1. Pt2Cu4Al9 (R3), neutral Al vacancy (site 4 of 5), 30-atom cell, from the pure elements: DFT-HSE06 (remark: doubtful: it includes the strain energy of another functional's geometry) ΔEf 1.25 eV
2. CoZnSb (F-43m), neutral Co vacancy, 24-atom cell: r2SCAN+rVV10 density of states within about 0.4 eV of the Fermi energy 0.671 states/eV per atom
3. monoclinic NiBi2F8 (C2/m, no. 12), two-dimensional crystal, layer count 1: rVV10 (remark: not the ground state) EA 6.22 eV
4. (11-20)-oriented rhombohedral Hf2CSb surface (R-3m, no. 166), slab thickness = 6.8 Å: rev-vdW-DF2 (remark: doubtful: it includes the strain energy of another functional's geometry) surface energy per unit area 1.89 J/m²
5. (11-20)-oriented trigonal MgScCu2Ga2 surface (P-3m1, no. 164), slab thickness = 6.4 Å: DFT-HSE06 (remark: doubtful: it includes the strain energy of another functional's geometry) surface energy per unit area 1.44 J/m²
6. Sc2Pd2Ag (P4/mbm): HISS computed band gap 0.00 eV
7. (1 1 0)-oriented tetragonal La5Au surface (P4/mmm, no. 123), slab thickness = 7.9 Å: DFT-r2SCAN workfunction 2.88 eV
8. (11-20)-oriented trigonal NiPt surface (P3m1, no. 156), slab thickness = 8.0 Å: DFT-PBEsol workfunction 5.09 eV
9. rhombohedral Sc3N2 (R-3m, no. 166), C incorporated on the N sublattice (CN), substituted fraction x = 1/14: DFT-r2SCAN unit cell dimension a 3.224 angstrom, c 24.12 angstrom, average bond length at the dopant site (6 nearest neighbors) 2.258 angstrom, ΔV_atom/V_atom 0.923 %
10. Mn3Fe3Ge2 (P-6m2), Al substituting for Ge (site 1 of 2), 1 in 6: DFT-r2SCAN unit cell dimension a 5.329 angstrom, c 4.260 angstrom, average bond length at the dopant site (12 nearest neighbors) 2.661 angstrom, ΔV_atom/V_atom 0.371 %
11. monoclinic Li2NiCuO4 (P2/m, no. 10), Co incorporated on the Ni sublattice (CoNi), substituted fraction x = 1/4: DFT-r2SCAN density of states within about 0.4 eV of the Fermi energy 0.192 states/eV per atom, spin polarization ratio near the Fermi energy 5.19 %, net spin magnetisation per cell 1.814 Bohr magnetons, largest atomic spin magnetic moment 0.404 Bohr magnetons
12. (1 0 0)-oriented orthorhombic Pt2GeSn surface (Pmmn, no. 59), slab thickness = 6.0 Å: PET-OMAD-S (machine-learned potential) surface energy per unit area 1.14 J/m²
13. (1 0 1)-oriented tetragonal TiNi2Si3 surface (I4/mmm, no. 139), slab thickness = 11.0 Å: DFT-r2SCAN density of states within about 0.2 eV of the Fermi energy 0.424 states/eV per atom
14. (1 1 0)-oriented monoclinic dicobalt diphosphate surface (C2/m, no. 12), slab thickness = 10.0 Å: DFT-r2SCAN net magnetization 0.55 μ_B/atom
15. rhombohedral La2FeSnO6 (R-3, no. 148): DFT-r2SCAN (remark: not the ground state) largest atomic spin magnetic moment 3.550 Bohr magnetons
16. Ba2YO3F (P4/nmm): DFT-PBEsol lowest optical-branch frequency at the BZ center (negative for an imaginary mode) -40.28 cm⁻¹